Simulation summary

h-boron nitride, C-on-B substitution, at the measured lattice, charge 0, spin 1/2, about C3v symmetry, nucleus: C with 3 N at 1.41 Å, part of the defect and with the most spin | PBEsol on HSE06 geometries | ¹³C isotropic hyperfine parameter a_iso: 71.7 MHz | dipolar part of the ¹³C hyperfine interaction, (A∥ − A_iso)/2: 57.3 MHz | Voronoi atomic spin population ρ: 0.468 electrons
sapphire (aluminum oxide), interstitial H, charge +1, atom: O with 1 H at 1.00 Å and 4 Al at 1.93 to 2.19 Å, 1.0 Å from the defect | r²SCAN ΔSCF (remark: such values missed their lab check; r2SCAN's shift here is over 25% off that measured for like bonds) | O 1s core-level shift relative to the perfect crystal: 2.53 eV | initial-state contribution to the O 1s core-level shift relative to the perfect crystal: 2.40 eV | final-state term of the O 1s CLS (referenced to the defect-free bulk): 0.13 eV